DFT results

| Formula | Space group | Case | Theory | Result |
|---|---|---|---|---|
| Al3 Co3 Nb1 Ta1 | P4mm | neutral Al vacancy defect (VAl) (12-fold site), 32 atoms/cell | r²SCAN+rVV10 | density of states within about 0.4 eV of the Fermi energy 0.646 states/eV per atom; spin polarization near E$_{F}$ -4.13 %; net μ$_{spin}$ per cell 13.77 Bohr magnetons; largest local spin magnetic moment μ$_{spin}$ 1.534 Bohr magnetons |
| Te1 Y5 | P4/mmm | P replacing Te (PTe), site fraction 1/4 | LDA | density of states within about 0.4 eV of the Fermi energy 1.402 states/eV per atom |
| Ba1 Sr3 Zn2 | C2/m | neutral Sr vacancy defect (VSr) (site 3 of 3), 36 atoms/cell | r2SCAN | density of states within about 0.4 eV of the Fermi energy 1.103 states/eV per atom |
| Mg2Ir5B2Ge | P4/mbm | - | rev-vdW-DF2 | density of states within about 0.4 eV of the Fermi energy 0.167 states/eV per atom |
| Ru1 Ta11 | C2/m | neutral O interstitial defect ($\mathrm{O_{i}}$), 24 atoms/cell | mBEEF | density of states within about 0.4 eV of the Fermi energy 0.874 states/eV per atom |
| MgSc2Pd3 | P-3m1 | - | WC | density of states within about 0.4 eV of the Fermi energy 0.586 states/eV per atom |
| Mo3 Nb1 Se6 Te2 | P3m1 | - | r²SCAN+rVV10 | density of states within about 0.4 eV of the Fermi energy 0.250 states/eV per atom |
| As1 Pt1 | P$\bar{3}$m1 | - | LDA | density of states within about 0.4 eV of the Fermi energy 0.404 states/eV per atom |